First-principles data

gaseous PdCl2(tmeda)⁺, doublet, cation of: dichloro(tetramethylethylenediamine)palladium by ωB97X-D3(BJ) => q_Hirshfeld(Pd) 0.63 e, Hirshfeld charge q(Cl) per atom -0.12 e, Hirshfeld charge on the tetramethylethylenediamine ligand 0.60 e, Hirshfeld spin population on the Pd atom 0.00, spin population (Hirshfeld) of each chlorine atom 0.49, Hirshfeld spin population on the tetramethylethylenediamine ligand 0.03
gaseous Pd(OH)(Me-amd)⁺, doublet, cation of: (N,N'-dimethylacetamidinato)(hydroxo)palladium by ωB97X-D3(BJ) => q_Hirshfeld(Pd) 0.72 e, hydroxo ligand Hirshfeld charge q(OH) -0.27 e, Hirshfeld charge on the N,N'-dimethylacetamidinato ligand 0.55 e, Hirshfeld spin population on the Pd atom 0.10, Hirshfeld spin population on the hydroxo ligand -0.03, Hirshfeld spin population on the N,N'-dimethylacetamidinato ligand 0.93